First-principles data

Compound  Space group  Case  Theory  Remark  Specific surface energy [J/m2]
rhombohedral barium bismuth oxide (11-20) surface  -  9.3 Å thick  PBEsol  -  0.61
HfZrAg (110) surface  #123  6.8 Å thick  PBEsol  -  1.99
Ti3Ta  Imm2  (100) surface, 8.4 Å film  r²SCAN+D3(BJ)-ATM+SOC  doubtful: it includes the strain energy of another functional's geometry  2.44
Mg<sub>8</sub>Pt<sub>2</sub>Ni (110) surface  #12  4.3 Å thick  SOGGA  doubtful: it includes the strain energy of another functional's geometry  1.11
Bi<sub>2</sub>SeO<sub>6</sub> (110) surface  #68  5.3 Å thick  SevenNet-0 (machine-learned potential)  -  0.17
BaCaSi (100) surface  #62  12.7 Å thick  MACE-MPA-0 (machine-learned potential)  -  0.67
SrTeO4  C2/c  (001) surface, 6.2 Å film  SevenNet-0 (machine-learned potential)  -  0.78
CuAuSn (110) surface  #216  6.4 Å thick  PBEsol  -  0.91
RuCuZn<sub>2</sub> (110) surface  #225  4.2 Å thick  PET-OMat-S (machine-learned potential)  -  1.26
Ir (iridium)  #194  (0001)-oriented surface, 6.6 Å thick  HISS  doubtful: it includes the strain energy of another functional's geometry  3.13
Li<sub>3</sub>OsO<sub>4</sub> (010) surface  #12  4.3 Å thick  PBEsol  not the ground state  1.47
Sc<sub>4</sub>RhAu<sub>2</sub>Ag (11-20) surface  #166  11.8 Å thick  r2SCAN  -  1.22
Mg<sub>2</sub>Ir<sub>3</sub>Sb (10-10) surface  #164  7.7 Å thick  PBEsol  -  1.77
CaMgNi<sub>2</sub>In<sub>4</sub> (010) surface  #38  6.3 Å thick  HSE06  doubtful: it includes the strain energy of another functional's geometry  1.01
Ba<sub>3</sub>SiCl<sub>2</sub> (100) surface  #71  9.4 Å thick  r2SCAN  -  0.54
InAlAsSb  P3m1  (11-20) surface, 8.6 Å film  PBEsol  -  0.44